DFT results

PET-OMAD-S (machine-learned potential) predicts that AsGa₅Sb₂Se₃ (Pmm2) has a ΔHf of -0.32 eV/atom.